DFT results

cyclohexasulfur (S), +2.25% equibiaxial strain in (0001) / HSE06+D3 / electron band mass 1.29 mₑ
ZnPbSSe (P63mc) / hybrid DFT (HSE06) / electron band mass 0.91 mₑ